Simulation summary

crystal & symmetry & method & result \\
\hline
NiPtCo₅Fe₅ & Imm2 & GAM & D(E) averaged from about 0.4 eV below to about 0.4 eV above E_F 0.695 states/eV per atom; spin polarisation near the Fermi level -63.58 %; largest on-site spin moment 3.078 μ_B \\
SbCuTe₂ & P2₁/m & PBEsol & atomic volume 28.7 Å³/atom \\